Computed values

Q: What does optB88-vdW//rev-vdW-DF2 give for the CH₃N(CH)NH₂/Co(0001) adsorption system (remark: the same calculation in rev-vdW-DF2 missed its lab check)?
A: The E_form (ref. CH₄(g), NH₃(g), H₂(g)) is 2.95 eV.

Q: What does PBEsol (partly with r2SCAN force constants) + T-matrix give for Bi(Ge) in zincblende GeSi (ordered model, charge +1) (remark: not checked against measurements; the real, disordered material conducts heat much less well)?
A: The resonance frequency for phonon scattering is 1.8 THz.

Task: estimate the CCSD(T)//ωB97X-D3(BJ) result for the gas-phase abstraction SiBr4 + SiH3 → SiBr3 + SiH3Br (remark: the same calculation in ωB97M-V missed its lab check on activation energies; its basis overbinds saddles with such heavy atoms, so the barrier is probably too low).
Answer: activation enthalpy at 298 K relative to the separated reactants on the doublet surface 38.1 kJ mol⁻¹

Q: What does transition-state theory on r2SCAN+rVV10 give for methoxo(methyl)bis(methylcyclopentadienyl)hafnium adsorbed on a full inhibitor layer of aniline (bound by aniline → C6H6N* + ½ H2; 5.4 per nm²) on pristine Cu(111) (1.48 nm² cell) (remark: not checked against measurements; with estimated vibrations)?
A: The log10 of the molecular desorption rate constant in s⁻¹ at 150 °C is 12.9.

Task: estimate the HSE06 result for oxygen vacancy (V_O) close to the interface between amorphous Al₂O₃ and amorphous SiO₂ (3.1 Å into the amorphous SiO2 from interface 1, at a site bonded to 2 Si) (remark: one site in one model; a metastable level; includes a wider rearrangement of the stack; this method missed its lab check; includes rebonding).
Answer: unrelaxed trap level (+1 → +2, initial-state geometry) above the valence band top of amorphous Al₂O₃ 0.33 eV, reorganization energy in the final charge state, q = +1 → +2 2.35 eV and mass-weighted structural difference between the equilibrium geometries in charge states +2 and +1 8.0 amu^½ Å

Task: estimate the r2SCAN+rVV10//rev-vdW-DF2 result for BH3 adsorbed on Rh(111) precovered with 6.0 Cl per nm² (1.01 nm² cell) (remark: the same calculation in rev-vdW-DF2 missed its lab check on clean surfaces; the slab's lower magnetic state isn't used).
Answer: adsorption energy E_ads (negative = bound) -2.28 eV and shift in adsorption energy vs. the clean surface (positive if weaker) 0.77 eV

Q: What does RPBE on r2SCAN geometries give for an extra Sn atom in amorphous Ru37Ta37N26 (relaxed from the largest voids, mean over sites) (remark: not checked against measurements; a learned potential made the glass)?
A: The solution energy with respect to elemental bulk Sn is 1.86 eV.

Task: estimate the G₀W₀@r2SCAN + r2SCAN relaxation energies result for Zr(Mg) in MgO (magnesium oxide) (remark: less sure for a partly filled d or f shell; the host's gap may be too narrow; not converged with the cell's size; not checked against measurements).
Answer: (2+/+) CTL above the VBM 5.56 eV

Task: estimate the PBE0-D3(BJ)//ωB97X-D3(BJ) result for the gas-phase DEA pathway from CH₂ClCH₂Cl to Cl plus a CH₂ClCH₂⁻ ion consisting of weakly bound subunits (parent molecule: 1,2-dichloroethane) (remark: not checked against measurements).
Answer: 0 K thermochemical threshold energy 0.81 eV

Q: What does ωB97X-D3(BJ) give for gaseous Co(EtCp)2⁺ (singlet, cation of: bis(ethylcyclopentadienyl)cobalt)?
A: The charge on the Co atom from Hirshfeld population analysis (HPA) is 0.17 e and the Hirshfeld charge on each ethylcyclopentadienyl ligand is 0.41 e.

Q: What does r²SCAN give for a Ga atom (bonded to 5 O; 3.16 Å from the defect) at interstitial H (charge -1; as H on metal; nearest metals Ga at 1.7 Å, Zn at 1.7 Å, Ga at 2.5 Å, Zn at 2.7 Å and Ga at 3.0 Å) in amorphous In-Ga-Zn oxide (In:Ga:Zn = 1:2:1) (remark: such values missed their lab check; a learned potential made the glass; usually not the lowest form at this charge; includes a lasting rearrangement of the glass)?
A: The ⁷¹Ga quadrupolar coupling constant C_Q is 16.6 MHz and the EFG tensor asymmetry is 0.42.

Q: What does r2SCAN+rVV10 give for tetragonal (P42/nmc) HfO2 with Y on 6.25% of the cation sites and compensating vacancies on 1.56% of the O sites (clamped to the polar phase's (111) plane at +1% biaxial strain, in its own lowest orientation, one quasi-random Hf30Y2O63 cell) (remark: the tetragonal cell is distorted, and is tetragonal only on average)?
A: The mean q_B(Y) is 2.26 e, the mean q_B(Hf) is 2.73 e and the mean q_B(O) is -1.37 e.